First-principles data

compound & system & method & remark & adsorption energy (negative if bound) [eV] & change in adsorption energy from the clean surface (positive if weaker) [eV] \\
\hline
W(CH$_{3}$)$_{6}$ adsorbed at 3.2 N(CH$_{3}$)$_{2}$ nm⁻² precoverage on the Si-terminated tetragonal WSi$_{2}$(112) surface & in-plane cell area 1.24 nm² & r2SCAN+rVV10//rev-vdW-DF2 & the same calculation in rev-vdW-DF2 missed its lab check on clean surfaces & -0.66 & -0.05 \\